DFT results

monoclinic Hf4S6SeTe (Pm)
functional: PBE+D3(BJ)
average nearest-neighbor distance at the 6-coordinate Hf site: 2.600 Å

monoclinic HfNbO6V (Cm)
functional: PBE
average nearest-neighbor distance at the 6-coordinate Hf site: 2.091 Å

monoclinic Ge2HfO8Si (C2/m)
functional: PBEsol
average nearest-neighbor distance at the 6-coordinate Hf site: 2.047 Å

Hf3GeO8 (P2/m)
functional: PBE
average nearest-neighbor distance at the 6-coordinate Hf site: 2.095 Å

monoclinic BaHf2O6Pb (Cm)
functional: r2SCAN
average nearest-neighbor distance at the 6-coordinate Hf site: 2.079 Å

monoclinic HfO4Zr (P2/c)
functional: PBE
average nearest-neighbor distance at the 6-coordinate Hf site: 2.100 Å

HfPtS2Se2 (P2/m)
functional: PBE+D3(BJ)
average nearest-neighbor distance at the 6-coordinate Hf site: 2.580 Å

monoclinic HfO8Si2Sn (Pm)
functional: PBEsol
average nearest-neighbor distance at the 6-coordinate Hf site: 2.043 Å

monoclinic GeHfO8Si2 (C2/m)
functional: PBEsol
remark: doubtful
average nearest-neighbor distance at the 6-coordinate Hf site: 2.035 Å

monoclinic HfSe4Sn (P2/m)
functional: PBE+D3(BJ)
average nearest-neighbor distance at the 6-coordinate Hf site: 2.681 Å

monoclinic HfO6SnSr2 (C2/m)
functional: PBE
average nearest-neighbor distance at the 6-coordinate Hf site: 2.080 Å

HfSSe (P2/m)
functional: r2SCAN+D3(BJ)
average nearest-neighbor distance at the 6-coordinate Hf site: 2.604 Å